We ran HSE06 on PdCsC2N2Br (I4/mmm) (under an applied pressure of 4 GPa) and found that its V/N is 22.1 Å³ per atom.
When GaCu2AgTe4 (I-42m) is calculated with WC (remark: doubtful: it includes the strain energy of another functional's geometry), the ΔEf is -0.11 eV/atom.